{"compound": "Y2SiTe", "space_group": "R-3m", "system": "(10-14) surface", "method": "the study of adsorption in HSE06 (starting from r2SCAN+rVV10's structures)", "DFT-HSE06 adsorption energy of atomic sulfur [eV]": -1.86}
{"compound": "Pd8SbAs2", "space_group": "C2/m", "system": "(100)-oriented surface", "method": "the study of adsorption in HSE06 (starting from r2SCAN's structures)", "DFT-HSE06 adsorption energy of atomic sulfur [eV]": -0.612}
{"compound": "Cu2ZnIn2S5", "space_group": "Cm", "system": "(010)-oriented surface, slab: large", "method": "the study of adsorption in HSE06 (starting from r2SCAN's structures)", "DFT-HSE06 adsorption energy of atomic sulfur [eV]": 0.49}
{"compound": "MgZn3Te4", "space_group": "Pmn21", "system": "(230) surface", "method": "the study of adsorption in HSE06 (starting from r2SCAN+rVV10's structures)", "DFT-HSE06 adsorption energy of atomic sulfur [eV]": 0.54}
{"compound": "SrCu2Al3", "space_group": "Cmcm", "system": "(110)-oriented surface", "method": "the study of adsorption in HSE06 (starting from r2SCAN's structures)", "DFT-HSE06 adsorption energy of atomic sulfur [eV]": -2.121}
{"compound": "stannite-type Cu2ZnSiTe4", "system": "(001)-oriented surface", "method": "the study of adsorption in HSE06 (starting from r2SCAN's structures)", "DFT-HSE06 adsorption energy of atomic sulfur [eV]": 0.74}
{"compound": "Pt2Ag", "space_group": "P-3m1", "system": "(0001) surface", "method": "the study of adsorption in HSE06 (starting from r2SCAN's structures)", "DFT-HSE06 adsorption energy of atomic sulfur [eV]": -1.216}
{"compound": "Li3Pt3As2", "space_group": "I213", "system": "(110)-oriented surface", "method": "the study of adsorption in HSE06 (starting from r2SCAN's structures)", "DFT-HSE06 adsorption energy of atomic sulfur [eV]": -0.907}
{"compound": "AgCuHgSnTe4", "space_group": "I-4", "system": "(001)-oriented surface", "method": "the study of adsorption in HSE06 (starting from r2SCAN+rVV10's structures)", "DFT-HSE06 adsorption energy of atomic sulfur [eV]": 0.49}
{"compound": "Zn3BeTe4", "space_group": "P-43m", "system": "(100) surface", "method": "the study of adsorption in HSE06 (starting from r2SCAN+rVV10's structures)", "DFT-HSE06 adsorption energy of atomic sulfur [eV]": 0.58}
{"compound": "chalcopyrite BeSnAs2", "system": "(110)-oriented surface", "method": "the study of adsorption in HSE06 (starting from r2SCAN's structures)", "DFT-HSE06 adsorption energy of atomic sulfur [eV]": -0.10}
{"compound": "Cu23Ag17", "space_group": "P1", "system": "(001)-oriented surface", "method": "the study of adsorption in HSE06 (starting from r2SCAN's structures)", "DFT-HSE06 adsorption energy of atomic sulfur [eV]": -1.08}
{"compound": "ordered ZnTe0.8Se0.2", "space_group": "P3m1", "system": "(11-20)-oriented surface", "method": "the study of adsorption in HSE06 (starting from r2SCAN+rVV10's structures)", "DFT-HSE06 adsorption energy of atomic sulfur [eV]": 0.80}
{"compound": "BaCaSn", "space_group": "Pnma", "system": "(101)-oriented surface", "method": "the study of adsorption in HSE06 (starting from r2SCAN+rVV10's structures)", "DFT-HSE06 adsorption energy of atomic sulfur [eV]": -2.20}
{"compound": "NbCuGa", "space_group": "Amm2", "system": "(001) surface", "method": "the study of adsorption in HSE06 (starting from r2SCAN's structures)", "remark": "on one of two sides that nearly tie", "DFT-HSE06 adsorption energy of atomic sulfur [eV]": -2.513}
{"compound": "CaCuGa", "space_group": "C2/m", "system": "(001) surface", "method": "the study of adsorption in HSE06 (starting from r2SCAN's structures)", "DFT-HSE06 adsorption energy of atomic sulfur [eV]": -1.797}
{"compound": "orthorhombic Ca2Ge", "system": "(001)-oriented surface", "method": "the study of adsorption in HSE06 (starting from r2SCAN+rVV10's structures)", "DFT-HSE06 adsorption energy of atomic sulfur [eV]": -2.19}
{"compound": "Cu2CdSnTe2S2", "space_group": "Fmm2", "system": "(001) surface", "method": "the study of adsorption in HSE06 (starting from r2SCAN+rVV10's structures)", "DFT-HSE06 adsorption energy of atomic sulfur [eV]": 1.10}
{"compound": "CaCu2Ga2", "space_group": "I4/mmm", "system": "(112)-oriented surface", "method": "the study of adsorption in HSE06 (starting from r2SCAN's structures)", "DFT-HSE06 adsorption energy of atomic sulfur [eV]": -1.494}
{"compound": "EuGe2-type SrGe2", "system": "(11-20)-oriented surface", "method": "the study of adsorption in HSE06 (starting from r2SCAN's structures)", "DFT-HSE06 adsorption energy of atomic sulfur [eV]": -1.29}